First-principles data

## W (space group Im-3m), (433)-oriented surface, off-cut from (211), not reconstructed
GGA-PBEsol results
remark: not checked against measurements
vacuum work function: 4.2 eV
experimental value: work function 4.2 eV ((433) face)